HISS gives Zr₂SnS₂Se₄ [P3m1, trigonal] a computed electronic band gap of 1.27 eV. r2SCAN predicts that MgZnO2 [P-4m2] (+1% uniaxial strain along [001]) has a unit-cell parameter a of 3.226 Å, a c-axis lattice parameter of 4.547 Å, a volumetric mass density of 4.270 g/cm³, a mean nearest-neighbour (NN) spacing of 1.968 Å, a min. Mg–1NN distance of 1.962 Å and a longest Mg–X distance (X = first-shell neighbor) of 1.962 Å.